Calculated properties

Within r2SCAN on r2SCAN+rVV10 geometries, a surface Ir atom (bonded to 9 Ir, and to N and Ti of the adsorbate; 0.2 Å above the adsorbate-free surface's top heavy atom) beside the adsorbed product of the step Ti(NMe2)3* → Ti(NMe2)2* + NMe2* (earlier: Ti(NMe2)4 dissociates at its bond to NMe2) on pristine Ir(111) (coverage 0.98 per nm²) (remark: the product may have lower forms) is found to have a Bader charge of Ir (ground state) of 0.04 e and a Bader charge of Ir (with the core hole, counting its charge) of -0.11 e.